Calculated properties

CdNiO2 (R-3m) / r2SCAN+U / largest atomic moment: 1.70 μB / magnetisation: 0.00 T / lead of parallel spins over the best other order: -5 meV per magnetic atom
hexagonal FeNi2S3 (P6_3/mcm) / DFT (r2SCAN) / largest atomic moment: 3.22 μB / magnetisation: 0.00 T
Mn3FeAs2 (P4mm) / DFT (r2SCAN) / largest atomic moment: 3.87 μB / magnetisation: 0.78 T / size of the spin polarisation at Fermi level: 29 % / lead of parallel spins over the best other order: -67.8 meV per magnetic atom
triclinic V2Ti4O11 (P-1) / r2SCAN+U / largest atomic moment: 1.48 μB / magnetisation: 0.00 T / lead of parallel spins over the best other order: -19 meV per magnetic atom
triclinic RuBi3O7 (P-1) / hybrid DFT (HSE06) / largest atomic moment: 1.54 μB / magnetisation: 0.00 T / lead of parallel spins over the best other order: -72 meV per magnetic atom
tetragonal MnPaC2 (P4/nmm) / DFT (PBEsol) / largest atomic moment: 1.39 μB / magnetisation: 0.40 T / size of the spin polarisation at Fermi level: 50 % / lead of parallel spins over the best other order: 12 meV per magnetic atom
Cu6Cr3RhMo4O24 (P1) / DFT (r2SCAN) / largest atomic moment: 2.18 μB / magnetisation: 0.08 T / lead of parallel spins over the best other order: -84 meV per magnetic atom
CaMo3Tc3Ge6 (P6mm) / DFT (r2SCAN) (remark: the magnetic order is undecided) / largest atomic moment: 0.67 μB / magnetisation: 0.12 T / size of the spin polarisation at Fermi level: 11 % / lead of parallel spins over the best other order: -0.1 meV per magnetic atom
triclinic Sc3Gd5O12 (P1) / DFT (r2SCAN) (remark: the magnetic order is undecided) / largest atomic moment: 6.84 μB / magnetisation: 0.29 T / lead of parallel spins over the best other order: -3 meV per magnetic atom
V6ReFe3 (R-3m) / DFT (r2SCAN) / largest atomic moment: 2.39 μB / magnetisation: 0.00 T / size of the spin polarisation at Fermi level: 0.00 %
cubic RhCoFe2 (Fm-3m) / DFT (r2SCAN) / largest atomic moment: 3.28 μB / magnetisation: 2.16 T / size of the spin polarisation at Fermi level: 57 % / lead of parallel spins over the best other order: 251 meV per magnetic atom
GeV2O4 (Fd-3m) / r2SCAN+U / largest atomic moment: 2.16 μB / magnetisation: 0.00 T / lead of parallel spins over the best other order: -277 meV per magnetic atom